Simulation summary

Formula, Symmetry, Method, Result
Sr₃Ni₂Zn₂As₄, "P-3m1, trigonal", r2SCAN meta-GGA, nearest neighbours (Ni–As) 2.38 Å; nearest neighbours (Zn–As) 2.50 Å; nearest neighbours (Sr–As) 3.12 Å; nearest neighbours (Sr–Ni) 3.26 Å
Ga(NH₃)₂Cl₃, "C2/m, monoclinic", r2SCAN+rVV10, volume 12.3 Å³ per atom
PbFCl-type calcium fluoride bromide, "P4/nmm, tetragonal", r2SCAN+rVV10, mean Bader charge (Ca) 1.64 e; mean Bader charge (Br) -0.79 e; mean Bader charge (F) -0.85 e
MoCrRh₂, "I4/mmm, tetragonal", r2SCAN meta-GGA, "electrons per atom (filled shells, Mo 4d) 5.1; band centre from the Fermi level (filled shells, Mo 4d) -2.83 eV; electrons per atom (filled shells, Cr 3d) 4.9; band centre from the Fermi level (filled shells, Cr 3d) -2.00 eV; electrons per atom (filled shells, Rh 4d) 8.2; band centre from the Fermi level (filled shells, Rh 4d) -3.13 eV"
KCr₂SnO₈, "P1, triclinic", r2SCAN+U shifted to the HSE06 gap, computed onset above band gap 0.02 eV; onset of direct absorption at 10 per μm 1.88 eV; direct absorption at 589 nm 20 per μm; efficiency of an ideal solar cell 0.5 μm thick by direct absorption 16.6 %
TlBi₃F₁₀, "Fm-3m, cubic", r2SCAN meta-GGA, energy above hull 0.0 meV/atom; cohesive energy 3.79 eV/atom; density 7.78 g/cm³; formation energy with spin-orbit coupling -2.376 eV/atom
TaMo₅, "P4/mmm, tetragonal", r2SCAN meta-GGA, mean interband ε2 from 800 to 2500 nm 30
Co₆IrPt, "P-6m2, hexagonal", r2SCAN meta-GGA, reflectance (450 nm) 69 %; reflectance (550 nm) 69 %; reflectance (633 nm) 67 %; reflectance (650 nm) 67 %
RbUI₂Br₈, "P-1, triclinic", r2SCAN+rVV10 shifted to the HSE06 gap, computed onset above band gap 0.08 eV; onset of direct absorption at 10 per μm 3.14 eV; direct absorption at 589 nm 0.00 per μm; efficiency of an ideal solar cell 0.5 μm thick by direct absorption 17.3 %
LaBiCu₂O₂Se₂, "P4mm, tetragonal", r2SCAN meta-GGA, gap slope with pressure 65.1 meV/GPa; computed gap slope with log volume -5.20 eV; computed least direct gap slope with log volume -5.40 eV; hydrostatic bulk modulus 79.9 GPa
ScAgAuAl, "F-43m, cubic", r2SCAN meta-GGA, interband ε2 (3 eV) 11; interband ε2 (5 eV) 6.8
Li₂VWO₆, "P1, triclinic", r2SCAN+U shifted to the HSE06 gap, refractive index at 589 nm (at 57° from c) 2.24; refractive index at 589 nm (at 31° from a) 2.36; refractive index at 589 nm (at 38° from b) 2.36